Calculated properties

gaseous 1-dimethylamino-2-propanol (Hdmap), C atom (bonded to 3 H and C), isolated molecule by r²SCAN on r²SCAN+rVV10 geometries => net Bader charge of the carbon atom in the ground state 0.04 e, Bader atomic charge q(C) in the core-hole final state, hole charge counted -1.11 e
amorphous InGaZnO4 of low density (5.53 g/cm³), Zn atom (neighbours O at 1.95, 1.96, 1.98 and 2.09 Å; nearest metal Zn at 2.89 Å; 2.54 Å from the defect) at interstitial H (charge +1; as a hydroxyl; nearest metals Zn at 2.5 Å, In at 2.6 Å, Zn at 2.6 Å, Ga at 2.7 Å and Zn at 2.9 Å) by LAK ΔSCF on r²SCAN geometries (remark: not checked against measurements; a learned potential made the glass; the structure isn't a minimum in HSE06; includes a lasting rearrangement of the glass; without the cell's charged background, about 0.2 eV higher per unit of positive charge) => zinc 2p core-level binding energy minus its mean value in the film without defects 0.54 eV
hydroxylated monoclinic HfO2(-111), with 2.3 terminal OH and 2.3 bridging OH per nm², reaction O-H* + O-HfCl3* → (O)2HfCl2* + HCl (later ligand exchange; following O-H* + HfCl4 → O-HfCl3* + HCl; the grafted Hf is bonded to two O and one OH of the surface), 1.31 nm² cell by rev-vdW-DF2//r²SCAN+rVV10 (remark: not checked against measurements) => reaction energy with products at infinite separation 1.78 eV, reaction energy to the adsorbed products, before desorption 1.38 eV, energy cost of desorbing the gaseous product from the surface 0.40 eV
AuLa (Cmcm), r2SCAN structure, axes a < c < b by r2SCAN => ρ₀λ product along a (constant mean free path approximation) 14.8 ×10⁻¹⁶ Ω m², (ρ₀λ)_b, constant mean free path 17.3 ×10⁻¹⁶ Ω m², c-axis ρ₀λ figure of merit in the constant-mean-free-path approximation 17.2 ×10⁻¹⁶ Ω m², ρλ product (constant mean free path, from the direction-averaged conductivity) 16.4 ×10⁻¹⁶ Ω m²
indium gallium oxide (amorphous, 1 In per 1 Ga), O atom (bonded to 2 In and 2 Ga; 3.30 Å from the defect) at an O vacancy (charge 0; the missing O was bonded to 1 In and 2 Ga; nearest metals Ga at 1.4 Å, Ga at 1.6 Å, In at 2.6 Å, In at 3.8 Å and In at 3.9 Å) by r2SCAN (remark: not checked against measurements; a learned potential made the glass; with the core hole its sign may differ) => ΔEB(O 1s, initial state) with respect to the pristine-film O average 0.70 eV, initial-state chemical shift of the O 1s XPS binding energy from the same atom's defect-free value -0.29 eV
OH-terminated amorphous Al2O3 (7.2 OH nm⁻²), reaction Mo(CO)6 → Mo(CO)5* + CO at a full inhibitor layer of (dimethylamino)dimethyl(octyl)silane (bound by SiMe2(nOct)(NMe2) + H* → SiC10H23* + C2H7N; 2.7 per nm²), less one molecule per cell,, 1.11 nm² cell, gas at 10 Pa by transition-state theory on r²SCAN+rVV10 (remark: not checked against measurements; an unconfirmed saddle; one patch of a glass that a learned potential made; the slab has a lower form; with estimated vibrations) => Arrhenius activation energy for reaction from the adsorbed state (250 °C) 1.68 eV, log10(A / s⁻¹) for the reaction from the adsorbed state at 250 °C 12.3, decadic logarithm of the rate coefficient in s⁻¹ for reaction out of the adsorbed state at 250 °C -3.9, decadic logarithm of the reverse reaction rate constant, k in s⁻¹, at 250 °C 6.8, log10 of the reaction probability at 250 °C -15.9
the gas-phase dissociation TaF2(NH2) → TaF2 + NH2 by PBE0-D3(BJ)//ωB97X-D3(BJ) (remark: not checked against measurements; a ground state's spin is unsure) => energy required to break the bond at T = 0 K 4.32 eV
reaction H2O + Ge(OH)3(OGe(OH)3) → 2 Ge(OH)4 in aqueous solution, undissociated molecules at 1 mol/L in pure water, no explicit solvent by LC-ωPBE-D3(BJ)/SMD//B3LYP-D4 (remark: checked against only a few measurements) => Gibbs free energy change for the reaction at 25 °C -6.9 kJ mol⁻¹